Simulation summary

Q: What does transition-state theory on rev-vdW-DF2 on r2SCAN+rVV10 geometries give for one N2 molecule in GeSe (amorphous) (remark: not checked against measurements; a learned potential made the glass; uncertain by an order of magnitude or more; a real film may be far more permeable; in some cells a lower path may be missing, or the top is approximate, as no saddle converged, or the barrier is only a lower bound for its path)?
A: The log10 P (P in mol m⁻¹ s⁻¹ Pa⁻¹, dilute gas, 25 °C, median of 5 cells) is -39.3, the log10 P (P in mol m⁻¹ s⁻¹ Pa⁻¹, dilute gas, 200 °C, median of 5 cells) is -30.3 and the log10 P (P in mol m⁻¹ s⁻¹ Pa⁻¹, dilute gas, 400 °C, median of 5 cells) is -25.7.

Task: estimate the transition-state theory on r2SCAN+rVV10 result for one HF molecule in SiO2 glass of ordinary density modelled by the bond-switching method (at one cell's bottleneck, in a ring of 8 Si and 8 O atoms, centred 1.98 Å from the nearest atom of the undisturbed glass, closest contact H to O 1.60 Å) (remark: not checked against measurements; the glass is a bond-switching model; uncertain by an order of magnitude or more; a real film may be far more permeable).
Answer: log10 permeability coefficient (mol m⁻¹ s⁻¹ Pa⁻¹) for that cell at 200 °C, dilute gas -16.4, log10 permeability coefficient (mol m⁻¹ s⁻¹ Pa⁻¹) for that cell at 400 °C, dilute gas -15.9 and log10 permeability coefficient (mol m⁻¹ s⁻¹ Pa⁻¹) for that cell at 900 °C, dilute gas -15.4

Task: estimate the transition-state theory on r2SCAN+rVV10 result for one Ar atom in Zr2Al2O7 (amorphous) (at one cell's bottleneck, in a ring of 1 Al, 4 Zr and 5 O atoms, centred 1.73 Å from the nearest atom of the undisturbed glass, closest contact Ar to O 2.38 Å) (remark: not checked against measurements; a learned potential made the glass; bonds of the glass change; a lower path may be missing; uncertain by an order of magnitude or more; a real film may be far more permeable).
Answer: log10 permeability coefficient (mol m⁻¹ s⁻¹ Pa⁻¹) for that cell at 25 °C, dilute gas -103.3, log10 permeability coefficient (mol m⁻¹ s⁻¹ Pa⁻¹) for that cell at 200 °C, dilute gas -70.4 and log10 permeability coefficient (mol m⁻¹ s⁻¹ Pa⁻¹) for that cell at 400 °C, dilute gas -53.8

Task: estimate the transition-state theory on rev-vdW-DF2 on r2SCAN+rVV10 geometries result for one triplet O2 molecule in amorphous Si30B8O72 (borosilicate glass, 4 B : 15 Si) (remark: not checked against measurements; the glass is a bond-switching model; the search can miss sites where the gas takes an electron or reacts; uncertain by an order of magnitude or more; a real film may be far more permeable).
Answer: log10 P (P in mol m⁻¹ s⁻¹ Pa⁻¹, dilute gas, 25 °C, median of 5 cells) -26.5, log10 P (P in mol m⁻¹ s⁻¹ Pa⁻¹, dilute gas, 200 °C, median of 5 cells) -22.1, log10 P (P in mol m⁻¹ s⁻¹ Pa⁻¹, dilute gas, 400 °C, median of 5 cells) -19.8 and log10 P (P in mol m⁻¹ s⁻¹ Pa⁻¹, dilute gas, 900 °C, median of 5 cells) -17.5

Task: estimate the transition-state theory on r2SCAN+rVV10 result for one Ne atom in LaAlO3 (amorphous) (remark: not checked against measurements; a learned potential made the glass; uncertain by an order of magnitude or more; a real film may be far more permeable; in some cells the top is approximate, as no saddle converged).
Answer: log10 P (P in mol m⁻¹ s⁻¹ Pa⁻¹, dilute gas, 25 °C, median of 5 cells) -44.9, log10 P (P in mol m⁻¹ s⁻¹ Pa⁻¹, dilute gas, 200 °C, median of 5 cells) -33.5 and log10 P (P in mol m⁻¹ s⁻¹ Pa⁻¹, dilute gas, 400 °C, median of 5 cells) -27.7

Task: estimate the transition-state theory on r2SCAN+rVV10 result for one H2 molecule in SnO2 (amorphous) (at one cell's bottleneck, in a ring of 4 Sn and 4 O atoms, centred 1.63 Å from the nearest atom of the undisturbed glass, closest contact H to O 1.95 Å) (remark: not checked against measurements; a learned potential made the glass; for the intact gas, which may also react with the glass; a lower path may be missing; uncertain by an order of magnitude or more; a real film may be far more permeable).
Answer: log10 permeability coefficient (mol m⁻¹ s⁻¹ Pa⁻¹) for that cell at 25 °C, dilute gas -59.4, log10 permeability coefficient (mol m⁻¹ s⁻¹ Pa⁻¹) for that cell at 200 °C, dilute gas -42.5 and log10 permeability coefficient (mol m⁻¹ s⁻¹ Pa⁻¹) for that cell at 400 °C, dilute gas -34.0

Q: What does transition-state theory on r2SCAN+rVV10 give for one NO molecule in non-crystalline SiO2 with 1 mol of OH per 6 mol of Si (simulation cell Si36O75H6) (single-cell bottleneck, center-to-nearest-atom distance 1.18 Å in the pristine glass, closest approach 2.03 Å between O and H) (remark: not checked against measurements; the glass is a bond-switching model; the search can miss sites where the gas takes an electron or reacts; what the saddle joins is unconfirmed; the top is approximate, as no saddle converged; uncertain by an order of magnitude or more; a real film may be far more permeable)?
A: The log10 permeability coefficient (mol m⁻¹ s⁻¹ Pa⁻¹) for that cell at 25 °C, dilute gas is -24.0, the log10 permeability coefficient (mol m⁻¹ s⁻¹ Pa⁻¹) for that cell at 200 °C, dilute gas is -20.8 and the log10 permeability coefficient (mol m⁻¹ s⁻¹ Pa⁻¹) for that cell at 400 °C, dilute gas is -19.0.

Task: estimate the transition-state theory on r2SCAN+rVV10 result for one triplet O2 molecule in ZrSiO4 (amorphous) (at one cell's bottleneck, in a ring of 1 Zr, 5 Si and 6 O atoms, centred 1.55 Å from the nearest atom of the undisturbed glass, closest contact O to Zr 2.33 Å) (remark: not checked against measurements; a learned potential made the glass; the search can miss sites where the gas takes an electron or reacts; a lower path may be missing; uncertain by an order of magnitude or more; a real film may be far more permeable).
Answer: log10 permeability coefficient (mol m⁻¹ s⁻¹ Pa⁻¹) for that cell at 25 °C, dilute gas -50.3, log10 permeability coefficient (mol m⁻¹ s⁻¹ Pa⁻¹) for that cell at 200 °C, dilute gas -37.6, log10 permeability coefficient (mol m⁻¹ s⁻¹ Pa⁻¹) for that cell at 400 °C, dilute gas -31.1 and log10 permeability coefficient (mol m⁻¹ s⁻¹ Pa⁻¹) for that cell at 900 °C, dilute gas -24.4

Q: What does transition-state theory on r2SCAN+rVV10 give for one triplet O2 molecule in Nb2O5 (amorphous) (at one cell's bottleneck, in a ring of 5 Nb and 5 O atoms, centred 2.16 Å from the nearest atom of the undisturbed glass, closest contact O to O 2.47 Å) (remark: not checked against measurements; a learned potential made the glass; the search can miss sites where the gas takes an electron or reacts; uncertain by an order of magnitude or more; a real film may be far more permeable)?
A: The log10 permeability coefficient (mol m⁻¹ s⁻¹ Pa⁻¹) for that cell at 25 °C, dilute gas is -38.6, the log10 permeability coefficient (mol m⁻¹ s⁻¹ Pa⁻¹) for that cell at 200 °C, dilute gas is -30.1 and the log10 permeability coefficient (mol m⁻¹ s⁻¹ Pa⁻¹) for that cell at 400 °C, dilute gas is -25.8.

Q: What does transition-state theory on r2SCAN+rVV10 give for one HF molecule in As2Se3 (amorphous) (single-cell bottleneck, center-to-nearest-atom distance 2.24 Å in the pristine glass, closest approach 2.04 Å between H and Se) (remark: not checked against measurements; a learned potential made the glass; a lower path may be missing; uncertain by an order of magnitude or more; a real film may be far more permeable)?
A: The log10 permeability coefficient (mol m⁻¹ s⁻¹ Pa⁻¹) for that cell at 200 °C, dilute gas is -18.3 and the log10 permeability coefficient (mol m⁻¹ s⁻¹ Pa⁻¹) for that cell at 400 °C, dilute gas is -17.3.

Task: estimate the transition-state theory on r2SCAN on r2SCAN+rVV10 geometries result for one He atom in La2Si2O7 (amorphous) (remark: not checked against measurements; a learned potential made the glass; uncertain by an order of magnitude or more; a real film may be far more permeable).
Answer: log10 P (P in mol m⁻¹ s⁻¹ Pa⁻¹, dilute gas, 25 °C, median of 5 cells) -30.2, log10 P (P in mol m⁻¹ s⁻¹ Pa⁻¹, dilute gas, 200 °C, median of 5 cells) -24.0, log10 P (P in mol m⁻¹ s⁻¹ Pa⁻¹, dilute gas, 400 °C, median of 5 cells) -20.8 and log10 P (P in mol m⁻¹ s⁻¹ Pa⁻¹, dilute gas, 900 °C, median of 5 cells) -17.6

Q: What does transition-state theory on r2SCAN+rVV10 give for one H2 molecule in CaMgSi2O6 (amorphous) (remark: not checked against measurements; a learned potential made the glass; uncertain by an order of magnitude or more; a real film may be far more permeable; in some cells a lower path may be missing, or one of the path's saddles is unconfirmed, so the barrier may be too low)?
A: The log10 P (P in mol m⁻¹ s⁻¹ Pa⁻¹, dilute gas, 25 °C, median of 5 cells) is -31.9, the log10 P (P in mol m⁻¹ s⁻¹ Pa⁻¹, dilute gas, 200 °C, median of 5 cells) is -25.2, the log10 P (P in mol m⁻¹ s⁻¹ Pa⁻¹, dilute gas, 400 °C, median of 5 cells) is -21.8 and the log10 P (P in mol m⁻¹ s⁻¹ Pa⁻¹, dilute gas, 900 °C, median of 5 cells) is -18.3.

Q: What does transition-state theory on PBE0-D3(BJ) on r2SCAN+rVV10 geometries give for one H2 molecule in amorphous WO3 (remark: not checked against measurements; a learned potential made the glass; its cells are open ones, with large voids; may be far too high, as there is hardly a barrier; uncertain by an order of magnitude or more; a real film may be far more permeable; in some cells a lower path may be missing, or the top is approximate, as no saddle converged)?
A: The log10 P (P in mol m⁻¹ s⁻¹ Pa⁻¹, dilute gas, 25 °C, median of 3 cells) is -10.8, the log10 P (P in mol m⁻¹ s⁻¹ Pa⁻¹, dilute gas, 200 °C, median of 3 cells) is -10.9 and the log10 P (P in mol m⁻¹ s⁻¹ Pa⁻¹, dilute gas, 400 °C, median of 3 cells) is -10.9.

Task: estimate the transition-state theory on r2SCAN+rVV10 result for one Ar atom in hydrogenated amorphous silicon, with 10% H (modelled as H12Si108) (at one cell's bottleneck, in a ring of 11 Si atoms, centred 2.18 Å from the nearest atom of the undisturbed glass, closest contact Ar to Si 2.61 Å) (remark: not checked against measurements; a learned potential made the glass; uncertain by an order of magnitude or more; a real film may be far more permeable).
Answer: log10 permeability coefficient (mol m⁻¹ s⁻¹ Pa⁻¹) for that cell at 25 °C, dilute gas -103.8, log10 permeability coefficient (mol m⁻¹ s⁻¹ Pa⁻¹) for that cell at 200 °C, dilute gas -70.8 and log10 permeability coefficient (mol m⁻¹ s⁻¹ Pa⁻¹) for that cell at 400 °C, dilute gas -54.1

Q: What does transition-state theory on r2SCAN+rVV10 give for one Ne atom in Al3O3N (amorphous) (at one cell's bottleneck, in a ring of 5 Al, 1 N and 4 O atoms, centred 1.07 Å from the nearest atom of the undisturbed glass, closest contact Ne to Al 2.10 Å) (remark: not checked against measurements; a learned potential made the glass; bonds of the glass change; uncertain by an order of magnitude or more; a real film may be far more permeable)?
A: The log10 permeability coefficient (mol m⁻¹ s⁻¹ Pa⁻¹) for that cell at 25 °C, dilute gas is -65.5, the log10 permeability coefficient (mol m⁻¹ s⁻¹ Pa⁻¹) for that cell at 200 °C, dilute gas is -46.4 and the log10 permeability coefficient (mol m⁻¹ s⁻¹ Pa⁻¹) for that cell at 400 °C, dilute gas is -36.7.

Task: estimate the transition-state theory on r2SCAN+rVV10 result for one Ne atom in hydrogenated amorphous silicon carbonitride (SiCN:H) with 21% H (modelled as Si46N32C26H28) (at one cell's bottleneck, in a ring of 10 Si, 7 C and 3 N atoms, centred 1.83 Å from the nearest atom of the undisturbed glass, closest contact Ne to H 1.97 Å) (remark: not checked against measurements; the glass is a bond-switching model; uncertain by an order of magnitude or more; a real film may be far more permeable).
Answer: log10 permeability coefficient (mol m⁻¹ s⁻¹ Pa⁻¹) for that cell at 25 °C, dilute gas -17.9, log10 permeability coefficient (mol m⁻¹ s⁻¹ Pa⁻¹) for that cell at 200 °C, dilute gas -16.3 and log10 permeability coefficient (mol m⁻¹ s⁻¹ Pa⁻¹) for that cell at 400 °C, dilute gas -15.5